Simulation summary

* Al3As4In in P-43m, Bi_As defect, an ordered alloy: r²SCAN with HSE06 band edges (remark: not converged with the cell's size; spin-orbit coupling matters here, and is left out; a charge may not be stable) transition level above valence band (+1/0) 0.03 eV, transition level below conduction band (+1/0) 2.12 eV
* gas-phase dissociative electron attachment e⁻ + GaMe3(thf) → GaMe2(thf) + CH3⁻, thf: tetrahydrofuran: r²SCAN-D4//ωB97X-D3(BJ) (remark: not checked against measurements) thermochemical threshold energy at 0 K 3.26 eV
* heavily doped SiGe (F-43m) with 1.56% substitution of Ge by O ([O] = 3.7×10²⁰ cm⁻³), ordered alloy, periodic array of neutral dopants, at the undoped r2SCAN lattice, site symmetry mm2, no spin-orbit coupling: LAK on r²SCAN geometries (remark: not checked against measurements) dopant scattering potential for electrons (rms matrix element times cell volume, between states 0.57 Å⁻¹ apart and 0.04 eV from the band edge) 8 eV Å³
* an extra S atom in amorphous WN, in one cell, at the highest saddle of the easiest endless path, with nearby atoms N 1.62, W 2.19, W 2.19, W 2.73 Å away, without zero-point energy: r²SCAN (remark: not checked against measurements; for H in metallic glasses such barriers are mostly above the measured ones; a learned potential made the glass) activation energy of permeation (per atom, from triplet S2 gas) 4.73 eV, activation energy of diffusion 5.59 eV
* GaInO4Zn in P2/m, V_O defect, Ga and Zn ordered in rows, charge +1, spin 1/2, on the O site with 3 In and 1 Zn at a mean 2.12 Å, about Cs symmetry, nucleus: Ga with 5 O at 1.86 to 2.13 Å, 3.59 Å from the atom with the most spin, mean of 2 alike: r²SCAN on HSE06 geometries (remark: this charge is never the stable one) quadrupole coupling eQVzz/h of ⁶⁹Ga 14.2 MHz, net spin on the atom (in its Voronoi cell) 0.005 electrons
* third intermediate in the aqueous cleavage of the Si-O bond of Si(OH)3-OB(OH)3⁻ (a cluster model of borosilicate glass) by HF with HCl, 3 further explicit waters, etchant at 1 mol/L, its parts already together, associative path; at this point: adduct: ωB97M-V/SMD//B3LYP-D4 Si-O Wiberg bond order (bond to the leaving group) 0.45, intrinsic atomic orbital charge on the central Si 1.94 e, intrinsic atomic orbital charge on the leaving O -0.75 e, Si-F Wiberg bond order (new bond) 0.53
* Al2O3 on InGaZn4O7 (both amorphous), O atom (bonded to 1 Ga at 1.84 Å, 2 Zn at 1.95 to 2.05 Å and 1 In at 2.21 Å; 3.0 Å from the defect's centre; 4.1 Å into the amorphous InGaZn4O7 from the interface) at C on O's site with added H (charge 0; spin moment 1 μB; 1.4 Å into the amorphous InGaZn4O7 from the interface) in a stack: r²SCAN ΔSCF on HSE06 geometries (remark: atoms' shifts narrowly missed their lab check; one small model of the interface; the mean of any spin-split line; includes a wider rearrangement of the stack; atoms move off their sites) core-level O 1s binding-energy shift (relative to the mean line inside the amorphous InGaZn4O7 without the defect) 0.42 eV
* h-BN, Al_B defect, at the measured lattice, charge -1, spin 1/2, about Cs symmetry, nucleus: B with 3 N at 1.44 to 1.45 Å, 2.53 Å from the atom with the most spin, mean of 2 alike: r²SCAN on HSE06 geometries (remark: this charge is never the stable one; in a test radical the isotropic part was over 25% off the all-electron value) isotropic ¹¹B hyperfine coupling a 0.40 MHz, axial ¹¹B hyperfine coupling b (A∥ = a + 2b) 1.47 MHz